Computed values

We ran PET-MAD-S 1.6 (machine-learned potential) on the (101̄0) surface plane of moncheite (PtTe₂) (10.5 Å film) and found that its E_surf is 0.6 J/m^2.